formula  symmetry  theory  remark  result
BaCaB₂O₅  P2₁/c  HSE  -  computed least direct gap 6.27 eV; computed band gap with spin-orbit coupling 6.27 eV
C7H13Cl2N3O2  P21  r2SCAN+rVV10  -  mean Bader basin volume (C) 8.2 Å³; mean Bader basin volume (H) 4.7 Å³; mean Bader basin volume (O) 15.9 Å³; mean Bader basin volume (N) 13.4 Å³; mean Bader basin volume (Cl) 33.9 Å³
Ba3AgAu  Pnma  r²SCAN  -  mean Bader charge (Ba) 1.02 e; mean Bader charge (Ag) -1.49 e; mean Bader charge (Au) -1.58 e
ZrAl  P4/mmm  r²SCAN  -  permittivity at 633 nm (ε1) 1.4; permittivity at 633 nm (ε2) 17
Sr₂PdHfO₆  Fm3̄m  r2SCAN shifted to the HSE06 gap  -  onset of direct absorption at 10 per μm 3.96 eV; direct absorption at 589 nm 0.00 per μm; efficiency of an ideal solar cell 0.5 μm thick by direct absorption 1.7 %
Ba₂BeNpSe₅  Cmc2₁  r2SCAN+rVV10  -  sizes of spin moments (with spin-orbit coupling, Np) 2.87 μB
Y₃Mn₂C₆  P6₃/m  r²SCAN  -  Curie temperature 761 K; mean field temperature 1130 K; Curie Weiss temperature 1100 K; magnon bandwidth 538 meV
SrCaLa₂In₄  R3̄m  r²SCAN  metallic, and in good metals electrons carry most of the heat  bulk over shear modulus 1.93; longitudinal sound speed 3.53 km/s; transverse sound speed 1.96 km/s; mean sound speed 2.18 km/s; Debye temperature 207 K; minimum lattice thermal conductivity 0.42 W/(m K)
Ba₂CdPaS₅  Cmc2₁  r2SCAN+rVV10  -  energy above hull 17 meV/atom; cohesive energy 5.06 eV/atom; density 5.35 g/cm³; formation energy with spin-orbit coupling -1.947 eV/atom
Ba₇Pd₅  C2/m  r²SCAN  -  resistivity times mean free path along worst axis 51.3 ×10⁻¹⁶ Ω m²
Bi₄Pd₆O₁₉  I23  HSE  -  computed band gap 0.00 eV
Bi6MgO4(PO4)4  P-1  r2SCAN shifted to the HSE06 gap + SOC  -  refractive index at long wavelengths 2.06; electronic permittivity 4.24; refractive index at 589 nm 2.12; birefringence at long wavelengths 0.056; birefringence at 589 nm 0.063; Abbe number 25
KCoVS₃  P2₁/m  HSE  -  computed band gap 1.18 eV
Chevrel-phase NdMo₆S₈  -  r²SCAN  -  elastic constant (C15) 1.5 GPa
CsCu2BrCl2  P21/m  r2SCAN+rVV10  -  elastic constant (C11) 30.1 GPa; elastic constant (C12) 17.0 GPa; elastic constant (C13) 12.1 GPa; elastic constant (C22) 33.8 GPa; elastic constant (C23) 19.7 GPa; elastic constant (C33) 30.0 GPa
RbZnP3O9  R32  r²SCAN  -  elastic constant (C11) 81.1 GPa; elastic constant (C12) 33.4 GPa; elastic constant (C13) 19.1 GPa; elastic constant (C33) 155 GPa; elastic constant (C44) 32.7 GPa; elastic constant (C14) -4.3 GPa